Computed values

| crystal | space group | case | theory | remark | result |
|---|---|---|---|---|---|
| 4H-SiC | P63mc | Al on Si's site next to interstitial O, 4H polytype, charge 0, Cs symmetry, atom: the defect's O, with 1 C, 1 Si and 1 Al as neighbours | r2SCAN meta-GGA | - | largest principal self-force constant with all other atoms frozen 49.8 eV/Å²; on-site IFC (intermediate axis, other atoms fixed) 25.2 eV/Å²; minimum principal value of the onsite force-constant tensor Φ_ii (all other atoms clamped) 5.33 eV/Å² |
| monoclinic ZrO2 | P21/c | interstitial O next to interstitial O, charge -2, C1 symmetry, atom: the other of the defect's two O, with 1 O and 3 Zr as neighbours | r2SCAN meta-GGA | - | largest principal self-force constant with all other atoms frozen 31.2 eV/Å²; on-site IFC (intermediate axis, other atoms fixed) 18.3 eV/Å²; minimum principal value of the onsite force-constant tensor Φ_ii (all other atoms clamped) 12.4 eV/Å² |
| diamond-cubic germanium | - | B–S complex (B_Ge–S_Ge), at the measured lattice, charge +1, C3v symmetry, atom: the defect's S, with 3 Ge as neighbours | r2SCAN meta-GGA | - | largest principal self-force constant with all other atoms frozen 6.85 eV/Å²; on-site IFC (intermediate axis, other atoms fixed) 6.85 eV/Å²; minimum principal value of the onsite force-constant tensor Φ_ii (all other atoms clamped) 4.05 eV/Å² |
| A-lanthanum(III) oxide | - | N–Si complex (N_O–Si_La), charge 0, at a 4-fold site of O, C1 but nearly Cs symmetry, atom: the defect's N, with 1 Si, 3 La and 3 O as neighbours | r2SCAN meta-GGA | - | largest principal self-force constant with all other atoms frozen 29.4 eV/Å²; on-site IFC (intermediate axis, other atoms fixed) 8.18 eV/Å²; minimum principal value of the onsite force-constant tensor Φ_ii (all other atoms clamped) 6.88 eV/Å² |
| theta-aluminium oxide | - | N–Si complex (N_O–Si_Al), charge 0, at a 4-fold site of O, Cs symmetry, atom: the defect's N, with 1 Si and 3 Al as neighbours | r2SCAN meta-GGA | - | largest principal self-force constant with all other atoms frozen 42.4 eV/Å²; on-site IFC (intermediate axis, other atoms fixed) 19.3 eV/Å²; minimum principal value of the onsite force-constant tensor Φ_ii (all other atoms clamped) 16.4 eV/Å² |
| zinc-blende gallium(III) arsenide | F4̄3m | B–O complex (B_Ga–O_As), charge +1, Cs symmetry, atom: the defect's B, with 1 O and 2 As as neighbours | r2SCAN meta-GGA | the structure may be metastable in r2SCAN | largest principal self-force constant with all other atoms frozen 42.9 eV/Å²; on-site IFC (intermediate axis, other atoms fixed) 9.89 eV/Å²; minimum principal value of the onsite force-constant tensor Φ_ii (all other atoms clamped) 5.34 eV/Å² |
| 3C-gallium(III) phosphide | - | S–H complex (S_P–Hᵢ), charge 0, C3v symmetry, atom: the defect's S, with 3 Ga as neighbours | r2SCAN meta-GGA | - | largest principal self-force constant with all other atoms frozen 9.46 eV/Å²; on-site IFC (intermediate axis, other atoms fixed) 9.46 eV/Å²; minimum principal value of the onsite force-constant tensor Φ_ii (all other atoms clamped) 5.17 eV/Å² |
| alpha-quartz GeO2 | P3121 | Al on Ge's site next to interstitial H, charge 0, C1 symmetry, atom: the defect's H, with 1 O as neighbours | r2SCAN meta-GGA | - | largest principal self-force constant with all other atoms frozen 41.3 eV/Å²; on-site IFC (intermediate axis, other atoms fixed) 4.87 eV/Å²; minimum principal value of the onsite force-constant tensor Φ_ii (all other atoms clamped) 1.27 eV/Å²; ΔZPE (H − D, harmonic approximation) 89 meV |
| cubic yttrium(III) oxide | - | N–N complex (N_O–N_O), charge +3, C1 symmetry, atom: the other of the defect's two N, with 1 N and 3 Y as neighbours | r2SCAN meta-GGA | - | largest principal self-force constant with all other atoms frozen 92.2 eV/Å²; on-site IFC (intermediate axis, other atoms fixed) 6.74 eV/Å²; minimum principal value of the onsite force-constant tensor Φ_ii (all other atoms clamped) 1.45 eV/Å² |
| cubic aluminium arsenide | - | C–H complex (C_As–Hᵢ), charge 0, C3v symmetry, atom: the defect's C, with 1 H and 3 Al as neighbours | r2SCAN meta-GGA | - | largest principal self-force constant with all other atoms frozen 29.5 eV/Å²; on-site IFC (intermediate axis, other atoms fixed) 15.7 eV/Å²; minimum principal value of the onsite force-constant tensor Φ_ii (all other atoms clamped) 15.7 eV/Å² |
| h-boron nitride | - | C–C complex (C_B–C_N), at the measured lattice, charge 0, C2v symmetry, atom: one of the defect's two C, with 1 C and 2 N as neighbours | r2SCAN meta-GGA | - | largest principal self-force constant with all other atoms frozen 69.4 eV/Å²; on-site IFC (intermediate axis, other atoms fixed) 52.8 eV/Å²; minimum principal value of the onsite force-constant tensor Φ_ii (all other atoms clamped) 19.1 eV/Å² |
| C-type scandium(III) oxide | - | N–vacancy complex (N_O–v_Sc), charge +4, C1 symmetry, atom: the defect's N, with 3 O and 1 Sc as neighbours | r2SCAN meta-GGA | - | largest principal self-force constant with all other atoms frozen 84.3 eV/Å²; on-site IFC (intermediate axis, other atoms fixed) 68.0 eV/Å²; minimum principal value of the onsite force-constant tensor Φ_ii (all other atoms clamped) 23.7 eV/Å² |
| cubic BAs | F-43m | vacancy of B next to interstitial H, charge -2, nearly C3v symmetry, atom: the defect's H, with 1 As as neighbours | r2SCAN meta-GGA | the structure may be metastable in r2SCAN; may depend on the cell's size and k-points | largest principal self-force constant with all other atoms frozen 14.9 eV/Å²; on-site IFC (intermediate axis, other atoms fixed) 0.26 eV/Å²; ΔZPE (H − D, harmonic approximation) 41 meV |
| zinc-blende InP | F-43m | B on In's site next to interstitial H, charge +1, C3v symmetry, atom: the defect's H, with 1 P as neighbours | r2SCAN meta-GGA | - | largest principal self-force constant with all other atoms frozen 19.6 eV/Å²; on-site IFC (intermediate axis, other atoms fixed) 1.12 eV/Å²; minimum principal value of the onsite force-constant tensor Φ_ii (all other atoms clamped) 1.11 eV/Å²; ΔZPE (H − D, harmonic approximation) 61 meV |
| hafnium dioxide | Pca2₁ | Ta–H complex (Ta_Hf–Hᵢ), charge -2, C1 symmetry, atom: the defect's H, with 1 Ta, 3 O and 2 Hf as neighbours | r2SCAN meta-GGA | - | largest principal self-force constant with all other atoms frozen 13.3 eV/Å²; on-site IFC (intermediate axis, other atoms fixed) 6.35 eV/Å²; minimum principal value of the onsite force-constant tensor Φ_ii (all other atoms clamped) 2.64 eV/Å²; ΔZPE (H − D, harmonic approximation) 73 meV |
| wurtzite aluminium nitride | - | Be–Be complex (Be_Al–Be_Al), charge -1, Cs symmetry, atom: the defect's Be with the shorter distance to its nearest N, with 3 N as neighbours | r2SCAN meta-GGA | - | largest principal self-force constant with all other atoms frozen 14.0 eV/Å²; on-site IFC (intermediate axis, other atoms fixed) 12.9 eV/Å²; minimum principal value of the onsite force-constant tensor Φ_ii (all other atoms clamped) 6.82 eV/Å² |
| cubic zinc telluride | - | Al–P complex (Al_Zn–P_Te), charge 0, C3v symmetry, atom: the defect's P, with 1 Al and 3 Zn as neighbours | r2SCAN meta-GGA | the defect has a further local mode, which wasn't calculated; further local modes may be missing | largest principal self-force constant with all other atoms frozen 11.6 eV/Å²; on-site IFC (intermediate axis, other atoms fixed) 10.0 eV/Å²; minimum principal value of the onsite force-constant tensor Φ_ii (all other atoms clamped) 9.99 eV/Å² |